GGA-PBEsol predicts that the (010) surface of AgCdInSe3 [Cm] (8.5 Å film) has a surface energy of 0.31 J m-2.

r²SCAN gives Sc2CrH6 (111) [#225] (t_film = 3.7 Å) a surface energy of 1.03 J m-2.